Computed values

1. (100)-oriented Cs5H4Br surface in C2/m, slab thickness = 13.2 Å: DFT-HSE06 calculated band gap 2.99 eV